Simulation summary

CaPdAs2 in Cmcm, (001) surface, 9.3 Å film by MS-B86bl (remark: doubtful: it includes the strain energy of another functional's geometry) → surface formation energy 0.6 J/m²
S1 Sb1 Sc2(11-20) surface in R3m, 3.7 Å film by PET-OMAD-S (machine-learned potential) → surface formation energy 0.9 J/m²
B2 V3(100) surface in P4/mbm, 5.7 Å film by DFT-LDA → work function φ 4.4 eV
D022 NbAl3, Nb-site Rh, 1 in 9 by DFT (r2SCAN) → energy of substitution 0.4 eV
Cd7 Hg1 S7 Se1 in Cm by DFT-LDA → theoretical largest energy gap near the Fermi level 0.751 eV, theoretical energy gap between occupied and unoccupied states 0.751 eV
Y6C2NTe3 in C2/m, (010) surface, 5.6 Å film by r2SCAN+SOC → density of states within about 0.2 eV of the Fermi energy 0.515 states/eV per atom
Al1 Ba2 Sn3 Zn4 in P-4m2 by hybrid DFT (HSE06) (remark: doubtful) → density of states within about 0.4 eV of the Fermi energy 0.207 states/eV per atom
Cd3 Mg1 S3 Te1 in Cm, Te-site Bi (next to 3 Cd and 1 Mg), 1 in 4 by MACE-MPA-0 (machine-learned potential) → energy of substitution 1.6 eV
As1 In3 Te4 Zn1 in P1, Zn-site Ga, 1 in 4 by DFT (r2SCAN) → lattice constant a 6.217 Å, lattice parameter b 7.584 Å, cell parameter along the c axis 7.610 Å, ⟨d_NN⟩ (dopant site, 4-fold coordination) 2.636 Å, ΔV/V (per-atom volumes) 0.811 %
Cu1 In2 Pd9 in P4/mmm by hybrid DFT (HSE06) → density of states within about 0.4 eV of the Fermi energy 0.549 states/eV per atom
Al3 As1 In4 P6 in P1, neutral As-on-P antisite (site 3 of 6), 28-atom cell by DFT (r2SCAN) → mean radial displacement of the defect's first coordination shell (positive outward) 0.060 Å, largest host-atom relaxation distance 0.069 Å
CsAg3Te2 in C2/m by MACE-MPA-0 (machine-learned potential) (remark: doubtful: it relaxed to a cell whose proportions differ from the given one's by over 8%) → bulk modulus B 12 GPa
Ba2 O4 Sn1 in Ama2 by rigid-ion Morse (force field) (remark: doubtful: it relaxed to a cell whose proportions differ from the given one's by over 8%) → isotropic shear modulus μ (Hill approximation) 16.99 GPa, E_VRH 45.17 GPa, largest normal-mode wavenumber at the simulation cell's Brillouin-zone center 722.4 1/cm, Poisson's ratio ν_H in the Hill approximation 0.329, longitudinal sound velocity v_l (polycrystalline) 3.469 km s⁻¹, v_t (polycrystal) 1.751 km s⁻¹
Y3Co7Si2 in C2/m, Ga substituting for Si, 1 in 6 by DFT (PBEsol) (remark: doubtful: it relaxed to a cell whose proportions differ from the given one's by over 8%) → density of states within about 0.4 eV of the Fermi energy 1.043 states/eV per atom, spin polarization near E_F -22.66 %, net spin magnetic moment per cell 7.567 Bohr magnetons, largest single-site spin moment (m_max) 1.144 Bohr magnetons
NbWSe2Te2 in P3m1, V substituting for Nb (next to 3 Se and 3 Te), 25% V by DFT (PBEsol) → density of states within about 0.4 eV of the Fermi energy 0.432 states/eV per atom, spin polarization near E_F -2.21 %, largest single-site spin moment (m_max) 1.112 Bohr magnetons
Ga1 In1 Ti2 in P4/mmm, neutral Ti vacancy defect, 32-atom cell, from the pure elements by hybrid DFT (HSE06) (remark: doubtful: it includes the strain energy of another functional's geometry) → formation energy 1.8 eV
Ag1 Cu7 in P2/m, Cu-site Li (site 5 of 5), 1 in 28 by DFT (r2SCAN) → energy of substitution -0.2 eV
Ge1 Mn2 Si1 Sr1 in Cmcm by HSE03 (remark: doubtful: it includes the strain energy of another functional's geometry) → enthalpy of mixing ΔH_mix from the I4/mmm end members SrMn2Ge2 and SrMn2Si2 0.993 meV atom⁻¹
Pt7Ag in Fm-3m, neutral Pt vacancy (next to 12 Pt), 32-atom cell by DFT (r2SCAN) → density of states within about 0.4 eV of the Fermi energy 1.066 states/eV per atom
beta-Sr2SiO4, Si-site Ni, 1 in 4 by hybrid DFT (HSE06) → lattice constant a 5.721 Å, lattice parameter b 7.109 Å, cell parameter along the c axis 11.04 Å, ⟨d_NN⟩ (dopant site, 4-fold coordination) 1.779 Å, ΔV/V (per-atom volumes) 1.428 %
Bi1 Mn1 Na1 in P4/nmm, Bi-site As, 1 in 8 by AM05+U → theoretical largest energy gap near the Fermi level 0.652 eV, theoretical energy gap between occupied and unoccupied states 0.652 eV
Cd3ZnS3Se in Pmm2 by hybrid DFT (HSE06) → volume 25 A^3/atom
Al9 Mo2 Ni1 in P1 by HSE12s → density of states within about 0.4 eV of the Fermi energy 0.379 states/eV per atom
Ag1 In12 Mg3 in P4/mmm, In-site Ga (site 2 of 5), 8.33% Ga by DFT (r2SCAN) → density of states within about 0.4 eV of the Fermi energy 0.357 states/eV per atom
YScSe2 in R3m, (11-20) surface, 7.6 Å film by DFT (r2SCAN) → mean distance to the closest neighbouring atom 2.653 Å, film thickness (nucleus to nucleus) 6.245 Å, shortest nearest-neighbor distance 2.533 Å
Fe4 Mn1 Ni4 Pd1 in P4mm, Fe-site Pt (site 2 of 4), 12.5% Pt by PBEsol+DMFT → largest lasting magnetic moment of any d shell in the paramagnetic regime 3.451 Bohr magnetons, max. instantaneous d moment 3.627 Bohr magnetons
MnFe2Ni2 in R-3m, (0001) surface, 8.0 Å film by HISS (remark: doubtful: the cells may be in different spin or electronic states, so their differences needn't come from the stated change) → work function φ 4.7 eV
Li2O in Fm-3m, Sn substituting for Li, 1 in 16 by hybrid DFT (HSE06) → energy of substitution 6.3 eV
Ca2 N3 Nb1(001) surface in C2/c, 10.5 Å film by hybrid DFT (HSE06) → IP 4.1 eV
CsReCl6 in R-3, (11-20) surface, 4.7 Å film by DFT (r2SCAN) → mean distance to the closest neighbouring atom 2.477 Å, film thickness (nucleus to nucleus) 3.697 Å, shortest nearest-neighbor distance 2.300 Å
Hf4PtSe6Te4 in P3m1, P substituting for Te (site 4 of 4), 25% P by rVV10 → density of states within about 0.4 eV of the Fermi energy 0.312 states/eV per atom
Cd2 S1 Se1 in Pmm2, S-site Bi (site 2 of 2), 1 in 6 by DFT (PBEsol) (remark: doubtful: the moment doesn't fit the electron count, so bands are partly filled on this k-mesh) → net spin magnetic moment per cell 0.670 Bohr magnetons, largest single-site spin moment (m_max) 0.183 Bohr magnetons